{"compound": "Ga-site Al near the a-Al2O3/a-InGaZnO4 interface", "system": "a-InGaZnO4 side, 0.3 Å from interface 2, site with 5 O nearest neighbors", "method": "HSE06", "remark": "one site in one model; involves a charge at which the stack's own anions bond to each other; not converged with the cell's size; this method missed its lab check", "thermodynamic charge-state transition energy (+2/0) measured from the valence band top of amorphous InGaZnO4 [eV]": 1.48, "(+2/0) charge transition level below the CBM of amorphous InGaZnO4 [eV]": 1.14, "thermodynamic charge-state transition energy (+2/0) measured from the valence band top of amorphous Al2O3 [eV]": 1.36, "(+2/0) charge transition level below the CBM of amorphous Al2O3 [eV]": 4.08}
{"compound": "Ga on Si's site near the interface of amorphous SiO2 on amorphous InGaZnO4", "system": "0.1 Å into the amorphous SiO2 from interface 1, at a site bonded to 4 O", "method": "HISS", "remark": "one site in one model; involves a charge at which the stack's own anions bond to each other; not converged with the cell's size; the same calculation in HSE06 missed its lab check", "thermodynamic charge-state transition energy (+1/0) measured from the valence band top of amorphous InGaZnO4 [eV]": 0.42}
{"compound": "W_Ga with added H near the a-HfO2/a-InGaZnO4 interface", "system": "a-InGaZnO4 side of interface 1, d = 6.1 Å", "method": "TASK", "remark": "one site in one model; one charge is only metastable; the glass itself may hold the carrier; includes a wider rearrangement of the stack; an unsure charge correction; not checked against measurements", "thermodynamic charge-state transition energy (+4/+3) measured from the valence band top of amorphous InGaZnO4 [eV]": 2.84, "thermodynamic charge-state transition energy (+4/+2) measured from the valence band top of amorphous InGaZnO4 [eV]": 2.60}